We ran TASK on r²SCAN geometries on Cu-substituted ZnSe (F-43m, 3.12% Cu occupancy on the Zn site, 6.9×10²⁰ cm⁻³) (periodic neutral impurities, r2SCAN lattice of the undoped host, spin-orbit coupling neglected) (remark: not checked against measurements; its carriers are neither clearly free nor bound; the valence band edge is ill-defined) and found that its theoretical mean energy of the minority-spin Cu d level in the gap (above the valence band edge) is 0.120 eV, its theoretical bottom of the minority-spin Cu d level in the gap (above the valence band edge) is -0.010 eV, its theoretical top of the minority-spin Cu d level in the gap (above the valence band edge) is 0.270 eV, its filling of the minority-spin Cu d level in the gap is 71 % and its share on Cu of the minority-spin Cu d level in the gap is 47 %.